DFT results

Formula  Symmetry  System  Method  Surface energy σ [J/m2]
Ca26ThC27Se9  P3m1  (11-21) surface  r²SCAN  0.9
Zn2InSbTe2  Imm2, orthorhombic  (1 0 0) face  r²SCAN+rVV10  0.5
Sr(NO3)2 (strontium dinitrate)  Pa-3, cubic  (1 1 1) face  r²SCAN+rVV10  0.4
Ta2Be17  R-3m, rhombohedral  (11-20) face  r²SCAN  2.7